gas-phase ion-pair formation e⁻ + LaCp2 → LaCp⁺ + Cp⁻ + e⁻ by r2SCAN-D4//ωB97X-D3(BJ) (remark: not checked against measurements) -> 0 K thermochemical limit for the reaction 7.25 eV